DFT results

RPBE predicts that C at an interstitial position in the asymmetric Σ33 interface between (2̄ 1̄3 5)- and (3̄ 3̄ 2)-faced bcc Mo grains, 33.6° misorientation (site ranked 32 of 76 from the most stable by a learned potential, 0.72 solute atoms per nm²) (remark: not checked against measurements) has a segregation energy E_seg, referenced to the lowest-energy site in bulk Mo (negative means segregation is favorable) of -1.05 eV.